Calculated properties

ordered ZnS0.5Se0.5 (P3m1), (0001) in-plane biaxial strain of -0.5% by DFT-PBEsol => strain along the (0001) plane normal 0.315 %